Formula & Space group & Functional & C33 [GPa] & C44 [GPa] & ν$_H$ & Empirically estimated Vickers hardness [GPa] & Polycrystalline longitudinal sound velocity [km s⁻¹] & Transverse acoustic velocity v$_T$ in polycrystalline form [km s⁻¹] \\
\hline
AlGa$_3$AsSb$_3$ & No. 156 & DFT-LDA & 129.8 & 27.91 & 0.258 & 5.127 & 4.436 & 2.534 \\